Calculated properties

formula  system  functional  remark  isotropic ²⁷Al HFCC [MHz]  axial part b of the aluminum-27 hyperfine interaction (A∥ = A_iso + 2b) [MHz]
corundum (alumina)  manganese substituting for aluminum (Mn_Al), charge +1, spin 3/2, about C3 symmetry, nucleus: Al with 6 O at 1.85 to 1.96 Å, 3.28 Å from the atom with the most spin, mean of 3 alike  PBEsol on HSE06 geometries  the isotropic part lacks core polarization  2.61  0.76